Simulation summary

## ZnGaInO4 [P2/m, monoclinic], Mn incorporated on the Ga sublattice (MnGa), no cation disorder, net spin moment per supercell 3 μB in charge state +1 and 4 μB in charge state 0
r2SCAN results
remark: from an extrapolated curve; such barriers missed their lab check, and real ones can be far lower
Marcus barrier for electron capture in charge state +1: 0.00 eV
classical hole-capture energy barrier from the crossing of the configuration-coordinate curves, initial charge 0: 0.02 eV
Marcus barrier for valence-band hole capture by the 0 charge state: 0.03 eV